compound	symmetry	theory	result
ZnSr2N2	I4/mmm	r2SCAN	average phonon frequency of the Sr atoms 133 1/cm; average phonon frequency of the Zn atoms 185 1/cm; average phonon frequency of the N atoms 392 1/cm
NaNb3O8 (sodium triniobate)	Ibam	r2SCAN	α_e 2.97; stabilisation energy of the electron polaron 217 meV; electron polaron mass 3.6 mₑ; average longitudinal optical (LO) phonon energy 70 meV